Calculated properties

PbSnSeTe (Pmm2) / PET-OMAD-S (machine-learned potential) / formation enthalpy: -0.40 eV per atom
Y5Ga3Ge (Cm, no. 8) / N12 (remark: doubtful: it includes the strain energy of another functional's geometry) / formation enthalpy: -0.70 eV per atom
Cd4SeTe2S (Pm, no. 6) / r2SCAN / formation enthalpy: -0.63 eV per atom
Sc2SnN (R-3m, no. 166) / r2SCAN+D3(BJ) / formation enthalpy: -1.47 eV per atom
PdAu2Cu2Zn2 (C2/m, no. 12) / optB88-vdW (remark: doubtful: it includes the strain energy of another functional's geometry) / formation enthalpy: -0.17 eV per atom
Sc5GaN6 (C2/m, no. 12) / LDA (remark: doubtful: it includes the strain energy of another functional's geometry) / formation enthalpy: -2.01 eV per atom
Ba3ZrRu2O9 (P63/mmc) / HSE06 / formation enthalpy: -2.33 eV per atom
Na2YScSe4 (P2/m, no. 10) / HSE06 / formation enthalpy: -1.86 eV per atom
ordered HfS1.4Se0.6 (Cm, no. 8) / HSE06+D3(BJ) (remark: doubtful: it includes the strain energy of another functional's geometry) / formation enthalpy: -1.77 eV per atom
BaCa3Ag4Se2Te2F4 (I4mm, no. 107) / HSE06 / formation enthalpy: -2.09 eV per atom
Rb5KAsBi (P3m1, no. 156) / PBEsol / formation enthalpy: -0.30 eV per atom
Cu2ZnGa2Se5 (Cm, no. 8) / r2SCAN / formation enthalpy: -0.62 eV per atom
In6N2AsPSb2 (Cm, no. 8) / PET-OMAD-S (machine-learned potential) / formation enthalpy: 0.15 eV per atom
Sr2CaMg3 (P4/mmm, no. 123) / LDA (remark: doubtful: it includes the strain energy of another functional's geometry) / formation enthalpy: -0.06 eV per atom
Sc5SbTe4 (I4/m, no. 87) / HSE06 (remark: doubtful: it includes the strain energy of another functional's geometry) / formation enthalpy: -1.24 eV per atom
Ir4Rh4Zn4AlIn3 (P-43m) / r2SCAN / formation enthalpy: -0.41 eV per atom
Ti6Sn2O (Fm-3m, no. 225) / BEEF-vdW (remark: doubtful: it includes the strain energy of another functional's geometry) / formation enthalpy: -0.78 eV per atom
ScAg3Zn8 (P3m1) / PET-OMat-S (machine-learned potential) / formation enthalpy: -0.14 eV per atom
ZrNi6Si6 (P6/mmm, no. 191) / LAK (remark: doubtful: it includes the strain energy of another functional's geometry) / formation enthalpy: -0.41 eV per atom
MgIn3Ga2O8 (Imm2) / HSE06 (remark: doubtful: it includes the strain energy of another functional's geometry) / formation enthalpy: -1.80 eV per atom
Mg2Sc2Ag3 (R-3m) / PBEsol / formation enthalpy: -0.20 eV per atom
HfTiNi2Si2 (Pmn21, no. 31) / TM (remark: doubtful: it includes the strain energy of another functional's geometry) / formation enthalpy: -0.95 eV per atom
Li4BaBiSb (P2/m, no. 10) / PBEsol / formation enthalpy: -0.75 eV per atom
AgCl (R3m) / r2SCAN / formation enthalpy: -0.59 eV per atom [expt.: AgCl (Fm-3m): formation enthalpy = -127.1 kJ/mol, or -0.6587 eV/atom (298 K)]